First-principles data

Rb$_{3}$In$_{3}$RuO$_{8}$ in R-3m
functional: r2SCAN
net spin moment: 0.00 μB/atom

thallium lanthanum cerium selenide (Tl4La3CeSe8) in R-3m, rhombohedral
functional: r2SCAN+rVV10
net spin moment: 0.06 μB/atom

NiRh$_{4}$Zn$_{2}$Ge in P4/mmm
functional: r2SCAN
net spin moment: 0.28 μB/atom

C13H12ClCuN9S in Cmc21
functional: r2SCAN+rVV10
net spin moment: 0.03 μB/atom

TaFe$_{2}$Al$_{5}$ in I4/mmm
functional: r2SCAN
net spin moment: 0.00 μB/atom

Co3Pt in C2/m
functional: r2SCAN
net spin moment: 1.52 μB/atom

La$_{8}$CuMn$_{7}$O$_{24}$ in Pm-3m
functional: r2SCAN+U
net spin moment: 0.65 μB/atom

V$_{6}$FeSi in Pm-3
functional: r2SCAN
net spin moment: 0.00 μB/atom